Calculations on Mg2Cd2Se3Te (Pmm2) with SevenNet-l3i5 (machine-learned potential) yield a heat of formation of -0.86 eV per atom.
With r²SCAN+rVV10, we obtain for ordered SnS0.5Se1.5 (P-3m1) (remark: doubtful: it includes the strain energy of another functional's geometry) a heat of formation of -0.19 eV per atom.